Simulation summary

Crystal; Symmetry; Case; Method; Result
SnNaP; No. 186; (11-20) surface, 3.9 Å slab; DFT (r2SCAN); "mean distance to the nearest neighbour 2.586 Å; distance between the film's outermost nuclei 1.934 Å; shortest distance between two atoms 2.473 Å"
Pb2Ge6S3Se5; -; sheet; DFT (PBEsol); electron effective mass 0.30 m_e
fcc lithium; -; (001) surface, 17.2 Å slab; PET-OMat-S (machine-learned potential); surface energy 0.44 J/m2
NaKSb2O6; No. 146; -; MACE-MPA-0 (machine-learned potential); "shear modulus (Hill average) 30.10 GPa; Young's modulus (Hill average) 75.36 GPa; highest zone-centre vibration of the computed cell 633.8 cm⁻¹; energy of mixing from NaSbO3 and KSbO3 in the R-3 structure 19.1 meV/atom; Poisson's ratio (Hill average) 0.252; longitudinal speed of sound in a polycrystal 4.524 km/s"